w-GaN:(Be,O) with Be substituting 8.33% of cations and O substituting 8.33% of anions, zero pressure, one Ga44Be4N44O4 SQS, single-domain state by DFT (r2SCAN) (remark: not checked against measurements) → elastic modulus C11 302 GPa, elastic modulus C12 98 GPa, elastic modulus C13 78 GPa, elastic modulus C33 386 GPa, elastic modulus C44 92 GPa
reaction SiH2I2* → SiH2I* + I* on Si-terminated PtSi(011) (axes b < a < c) precovered with 6.3 Cl per nm², surface cell area 1.58 nm² by harmonic transition-state theory on r2SCAN+rVV10//rev-vdW-DF2 (remark: the same calculation in rev-vdW-DF2 missed its lab check on clean surfaces' barriers; the barrier may be too high, as the path starts above the reactants' lowest state; the layer rearranges into a higher form than its reference, and a lower one may exist) → log10(reaction probability per collision from the gas) at 300 °C, site blocking by the layer ignored -15.4